Calculated properties

We ran r²SCAN+rVV10 on r²SCAN geometries on one impact of a neutral 35 eV Ar atom on (2×1)-reconstructed Si₀.₅Ge₀.₅(100) surface with every dimer atom capped by a single Cl (perpendicular impact 0.1 Å from the middle of the biggest gap between the top atoms, trajectory 1.85 Å from Ge 1.2 Å under the top and 0.23 Å from Ge 2.5 Å under the top, substrate T = 0 K) (remark: not checked against measurements; the slab is thin for this impact; one trajectory, not a mean) and found that its residual energy change ΔE (relaxed slab and departed species at rest minus unperturbed slab and free projectile) is 6.90 eV.
We ran ωB97M-V/SMD//B3LYP-D4 on the aqueous-phase reaction between HF and SiF₃(PH₂) forming SiF₄ and PH₃ (pure water as a continuum only, non-dissociated solutes at 1 mol/L) (remark: checked against only a few measurements; the continuum hydrates HF too weakly) and found that its G(products) − G(reactants) at 25 °C is -102.2 kJ mol⁻¹ and its electronic energy of reaction is -96.7 kJ mol⁻¹.
When an In atom (bonded to 6 O; 3.60 Å from the defect) at interstitial H (charge -1; as H on metal; nearest metals Zn at 1.6 Å, In at 2.0 Å, In at 2.7 Å, Ga at 3.1 Å and In at 3.4 Å) in amorphous mixed oxide of indium, gallium and zinc in the atomic proportions 3:1:1 is calculated with DFT-r2SCAN (remark: such values missed their lab check, which had only other elements; a learned potential made the glass; usually not the lowest form at this charge), the ¹¹⁵In C_Q is 129 MHz and the asymmetry parameter η of the electric field gradient tensor is 0.82.
When H₃O⁺-mediated Si–O bond hydrolysis in Si(OH)₂F–OSi(OH)₃ (SiO₂ cluster model) in aqueous solution (2 additional explicit waters, etchant concentration 1 mol/L, associative mechanism, alternative to the lowest-energy path located) is calculated with PBE0-D3(BJ)/SMD//B3LYP-D4 (remark: this method missed its lab check; probably too high, as the hydronium must stay beside the bond), the Δ‡G at 25 °C (greatest increase from the reactants or any preceding local minimum) is 80.0 kJ mol⁻¹.
We ran ωB97M-V/SMD//B3LYP-D4 on the aqueous cleavage of the Si-N bond of SiF3-N(SiH3)2 (a cluster model of silicon nitride) by water (4 further explicit waters, in pure water, associative path) (remark: this method missed its lab check; the change with temperature is unreliable; ωB97M-V's Si-N barriers are far below those from measured etch rates) and found that its Δ‡G at 80 °C (greatest increase from the reactants or any preceding local minimum) is 43.7 kJ mol⁻¹, its lg(k/s⁻¹) per bond from Eyring theory in pure H2O at 80 °C is 6.4, its Δ‡G at 160 °C (greatest increase from the reactants or any preceding local minimum) is 61.0 kJ mol⁻¹ and its lg(k/s⁻¹) per bond from Eyring theory in pure H2O at 160 °C is 5.6.
When Pb segregated at the Σ5 (210)[001] symmetric tilt grain boundary in bcc Mo (most favorable segregation site, 1 solute per 0.89 nm²) is calculated with DFT-r2SCAN, the shortest Pb-Mo distance from the solute is 2.90 Å, the Pb solute charge from Bader analysis is -0.35 e and the Voronoi volume of the Pb solute is 19.7 Å^3.
When Sn_In + F near the interface of amorphous HfO₂ on amorphous In₂O₃ (within non-crystalline In₂O₃, 0.3 Å from interface no. 1) is calculated with DFT-HSE06 (remark: one site in one model), the net spin magnetic moment in charge state +1 is 1 μ_B and the largest local magnetic moment by Hirshfeld analysis, on O, charge state +1 is 0.54 μ_B.
When one impact of a neutral 15 eV Ar atom on surface obtained by adding 10.2 Cl atoms per nm² to pristine Si(100) with tilted dimers in p(2×2) order (at normal incidence, aiming point 0.1 Å from the highest-lying atom (Cl), impact line 0.10 Å from Cl 1.0 Å higher than the top and 1.68 Å from Si at the top, slab temperature 0 K) is calculated with r²SCAN molecular dynamics (remark: one trajectory, not a mean), the max. Ar depth relative to the highest host atom (positive below, negative above) is -2.37 Å, the projectile–Cl distance of closest approach is 1.84 Å, the projectile–Si distance of closest approach is 3.03 Å, the maximum recoil energy Er,max of Si slab atoms is 1.18 eV and the maximum recoil energy Er,max of Cl slab atoms is 12.02 eV.